Simulation summary

TaRuN (P4/nmm) was studied in PET-MAD-S 1.6 (machine-learned potential), where its E_form equals -0.73 eV per atom.